In experiments on ThSi2 (phase not stated), the formation enthalpy is -41.6 kcal/mol (298 K).
Task: estimate the PET-OMat-S (machine-learned potential) result for cubic thorium disilicide (ThSi2) (Fm-3m, no. 225).
Answer: energy of formation 0.25 eV per atom

Task: estimate the WC result for ReMnPt4Ga2 (R-3m) (remark: doubtful: it includes the strain energy of another functional's geometry).
Answer: energy of formation -0.13 eV per atom

Q: What does DFT-LDA give for cubic lead hafnium oxide (Pm-3m, no. 221)?
A: The energy of formation is -2.89 eV per atom.

Task: estimate the DFT (PBE) result for Hg5ZnSSe5 (Pm).
Answer: energy of formation -0.26 eV per atom

Task: estimate the SevenNet-0 (machine-learned potential) result for tetragonal TiPbO2Te (P4/mmm, no. 123).
Answer: energy of formation -1.25 eV per atom

Q: What does DFT (PBEsol) give for Hf5Nb3C8 (P4/mmm) (P4/mmm order with 17% unlike pairs)?
A: The energy of formation is -0.86 eV per atom.

Task: estimate the DFT (PBE) result for Sr4MgTi3O10 (Cm) (remark: doubtful: it includes the strain energy of another functional's geometry).
Answer: energy of formation -2.97 eV per atom

Q: What does PBE+U give for monoclinic Ca2GeCrO5 (Cm, no. 8)?
A: The energy of formation is -2.64 eV per atom.

In the lab, GeTe (R3m) shows a formation enthalpy of -33.4 kJ/mol, or -0.173 eV/atom (298 K).
Q: What does rev-vdW-DF2 give for γ-germanium(II) telluride?
A: The energy of formation is -0.10 eV per atom.

Q: What does PET-MAD-S 1.6 (machine-learned potential) give for tetragonal BiLiSe2 (P4mm, no. 99)?
A: The energy of formation is -0.76 eV per atom.

Q: What does DFT (r2SCAN) give for CaCdZn6S8 (P-42m)?
A: The energy of formation is -1.06 eV per atom.

Q: What does DFT (r2SCAN) give for trigonal CrVTaC (P-3m1, no. 164) (remark: doubtful: it includes the strain energy of another functional's geometry)?
A: The energy of formation is -0.05 eV per atom.

In experiments on InSb (cubic, F-43m), the formation enthalpy is -30.5 kJ/mol (298 K).
Task: estimate the rSCAN result for hexagonal indium monoantimonide (InSb) (P-6m2, no. 187) (remark: doubtful: it includes the strain energy of another functional's geometry).
Answer: energy of formation 0.18 eV per atom

Task: estimate the DFT (r2SCAN) result for monoclinic Zn5HgTe6 (Cm, no. 8).
Answer: energy of formation -0.50 eV per atom

Task: estimate the SevenNet-0 (machine-learned potential) result for hexagonal Ge3As4 (P63/m, no. 176).
Answer: energy of formation 0.14 eV per atom

Q: What does PBE+U give for monoclinic Cr2FeGe2O8 (P21/c, no. 14)?
A: The energy of formation is -2.08 eV per atom.

Q: What does r2SCAN+D4 give for hexagonal GaBNSb (P-6m2, no. 187)?
A: The energy of formation is 0.58 eV per atom.

Q: What does DFT-LDA give for AgFeP (P-62m) (remark: doubtful: it includes the strain energy of another functional's geometry)?
A: The energy of formation is 0.39 eV per atom.

Q: What does DFT (PBEsol) give for monoclinic Cd5Mg3O8 (Pm, no. 6)?
A: The energy of formation is -1.64 eV per atom.

Q: What does DFT-LDA give for tetragonal ZnAu2SiSe4 (I-4, no. 82)?
A: The energy of formation is -0.21 eV per atom.

Q: What does MACE-MPA-0 (machine-learned potential) give for LiAg7O4 (R-3m)?
A: The energy of formation is -0.38 eV per atom.

Q: What does DFT-LDA give for trigonal TaNa3Sb2O9 (P-3m1, no. 164)?
A: The energy of formation is -2.18 eV per atom.

Task: estimate the DFT (r2SCAN) result for hexagonal Sc5Ge3 (P63/mcm, no. 193) (remark: doubtful: it includes the strain energy of another functional's geometry).
Answer: energy of formation -0.94 eV per atom

Task: estimate the PET-OMAD-S (machine-learned potential) result for orthorhombic Al2BP3 (C2221, no. 20) (C2 order).
Answer: energy of formation -0.39 eV per atom

Task: estimate the optB88-vdW result for tetragonal In4NPAs2 (P-42m, no. 111) (remark: doubtful: it includes the strain energy of another functional's geometry).
Answer: energy of formation -0.04 eV per atom

Task: estimate the optB88-vdW result for cubic RuZrBa2O6 (Fm-3m, no. 225) (remark: doubtful: it includes the strain energy of another functional's geometry).
Answer: energy of formation -2.96 eV per atom

Task: estimate the LAK result for orthorhombic GeSiCSn (Pmm2, no. 25) (remark: doubtful: it includes the strain energy of another functional's geometry).
Answer: energy of formation 0.55 eV per atom

Q: What does DFT (PBEsol) give for TaNb4N5 (Cm)?
A: The energy of formation is -1.37 eV per atom.

Q: What does DFT (PBEsol) give for tetragonal Ge2TiSiN4 (I-4, no. 82)?
A: The energy of formation is -0.34 eV per atom.

Task: estimate the rev-vdW-DF2 result for hexagonal TeSbBr (P-6m2, no. 187).
Answer: energy of formation -0.02 eV per atom

Q: What does revTPSS give for tetragonal Pt3Co2Si10 (I4/mmm, no. 139) (remark: doubtful: it includes the strain energy of another functional's geometry)?
A: The energy of formation is -0.49 eV per atom.

Task: estimate the MACE-MPA-0+D3(BJ) (machine-learned potential) result for rhombohedral Bi3ScO6 (R3, no. 146).
Answer: energy of formation -1.99 eV per atom